Computed values

Ta3MoS7Se (R3m), neutral molybdenum self-interstitial (Mo_i), 36-atom cell; OFR2 (remark: doubtful: the cells may differ in a second way, such as a distortion that only some of them made, so their differences needn't come from the stated change); mean density of states in a window of roughly ±0.4 eV centred on EF 0.590 states/eV per atom
AgAl (Fmm2); HISS; mean density of states in a window of roughly ±0.4 eV centred on EF 0.291 states/eV per atom
CdHg3SeTe3 (Amm2), neutral antisite mercury on the selenium sublattice (HgSe), 32-atom cell, from the pure elements; PET-OMAD-S (machine-learned potential); defect formation energy 1.58 eV
Ca2AuO2Br (R-3m), neutral hydrogen in an interstitial position (H_i), 24-atom cell; HSE06 hybrid DFT (remark: doubtful: a missing or small moment may come from starting with too little spin, or none); computed maximum gap around the Fermi energy 1.641 eV; computed electronic gap between occupied and empty levels 0.000 eV; net magnetic moment of the simulation cell (spin only) 0.000 μ_B; maximum atom-resolved spin moment 0.000 μ_B
AgAu5Cu (Imm2); HSE06 hybrid DFT; mean density of states in a window of roughly ±0.4 eV centred on EF 0.224 states/eV per atom
scheelite-type YVO4, bismuth dopant on an yttrium site (Bi_Y), 1 in 4; HSE06 hybrid DFT; computed maximum gap around the Fermi energy 3.953 eV; computed electronic gap between occupied and empty levels 3.953 eV [lab value: undoped YVO4 (I41/amd): band gap = 3.5 eV]
Co2Pt, (110) film, about 7 Å thick ({100} on the underlying cubic axes), with Fe for the outermost Co; BEEF-vdW; total magnetic moment per atom 1.69 μ_B/atom
Nb4GeSe8 (C2/m); HSE06 hybrid DFT; mean density of states in a window of roughly ±0.4 eV centred on EF 0.391 states/eV per atom
TlHCl2 (P21/m), Pb substituting for Tl, 1 in 8; HSE06 hybrid DFT (remark: doubtful: it includes the strain energy of another functional's geometry); substitution energy 1.86 eV
(010)-oriented InAlPAs surface (Pmm2), 10.2 Å film; DFT (PBEsol); ionization potential 5.13 eV
Zr5MnSb2 (I4/mcm); r2SCAN meta-GGA (remark: doubtful; without LO-TO splitting); top zone-centre optical mode 262 cm-1
B3P2As (P3m1); HSE06 hybrid DFT; computed band-gap energy 1.79 eV
CaPtPdIn (F-43m); DFT (PBEsol); K0 108 GPa
InSb2Se (P-1); TASK (remark: doubtful: the gap is so narrow that the bands may be crossed or inverted); computed smallest direct gap 0.613 eV
HfZr4TiN6 (Pm), boron dopant on a nitrogen site (BN) (next to 2 Ti and 4 Zr), 1 in 12; MACE-MPA-0 (machine-learned potential); substitution energy 1.56 eV
Cs3Al2GaBi3H3 (R3); r2SCAN meta-GGA; Debye characteristic temperature from elastic data 177.8 K
(110)-oriented Ti3RhZn2 surface (P4mm), 8.8 Å film; HSE12s+SOC; computed band-gap energy 0.00 eV
Mg2PtGaO6 (R3), neutral vacant platinum site (VPt), 40-atom cell; HSE06 hybrid DFT (remark: doubtful: the run may have ended in a false, metastable or unconverged electronic or spin state); mean density of states in a window of roughly ±0.4 eV centred on EF 0.243 states/eV per atom
TiTaC2 (R-3m), molybdenum dopant on a titanium site (MoTi) (site 2 of 3), 8.33% Mo; HSE06 hybrid DFT; mean density of states in a window of roughly ±0.4 eV centred on EF 0.230 states/eV per atom
BaCaZn (I4mm); DFT (PBEsol); average volume per atom 34.0 Å^3/atom
RuAl2 (I4/mmm); r2SCAN meta-GGA; average volume per atom 13.7 Å^3/atom
(001)-oriented Ta3Nb8 surface (C2/m), 12.4 Å film; rev-vdW-DF2 (remark: doubtful: it includes the strain energy of another functional's geometry); specific surface energy 2.79 J/m²
CaNbBi2O8 (Cmmm); r2SCAN meta-GGA; lattice parameter a 6.919 Å; length of lattice vector b 7.103 Å; length of lattice vector c 6.763 Å; crystal density 6.783 g/cc; ⟨dNN⟩ 2.067 Å; minimum atomic pair distance r_min 1.963 Å
Ti10Ga6N (P-31m), tungsten dopant on a titanium site (WTi) (site 2 of 3), 1 in 20; r2SCAN+D3(BJ)-ATM; mean density of states in a window of roughly ±0.4 eV centred on EF 0.804 states/eV per atom